ordered Mg0.5Zn0.5O in Pmc21, substitutional As impurity at the Mg site (As_Mg), ordered alloy / DFT-r2SCAN / shortest As–O separation, defect charge +3 1.71 Å / arsenic displacement from the lattice site in the +3 charge state 0.04 Å / shortest As–O separation, defect charge +1 1.83 Å / arsenic displacement from the lattice site in the +1 charge state 0.05 Å